Simulation summary

monoclinic diarsenic triselenide, Be incorporated on the As sublattice, on the 4e site with 3 Se neighbours at a mean 2.42 Å, in the growth that favours it most, with chemical potentials relative to the elements of -1.88 eV for Be and -0.34 eV for As; r²SCAN+rVV10 with HSE06 band edges (remark: not checked against measurements); ΔE_f(q = +3) with the Fermi energy at the VBM 1.44 eV; ΔE_f(q = +1) with the Fermi energy at the VBM 1.28 eV; ΔE_f(q = 0) with the Fermi energy at the VBM 1.59 eV; ΔE_f(q = -1) with the Fermi energy at the VBM 2.01 eV; defect formation energy at mid-gap 1.01 eV
hafnium zirconate (HfZrO₄) (P2₁, monoclinic), La incorporated on the Zr sublattice, an ordered alloy, with the pure elements as reservoirs; HSE06 (remark: a hybrid suits this metal reservoir poorly; not checked against measurements); ΔE_f(q = +1) with the Fermi energy at the VBM 2.88 eV